DFT results

B2 Zr1 in P6/mmm, AlB2-type structure, in shear on (10-10) along [-12-10], other stresses relaxed / r2SCAN / distance between the B-B neighbours that the load stretches most (at 17.5% shear strain) 2.141 Å / distance between the B-B neighbours that the load stretches most (at 19.2% shear strain) 2.231 Å / distance between the B-B neighbours that the load stretches most (at 21% shear strain) 2.353 Å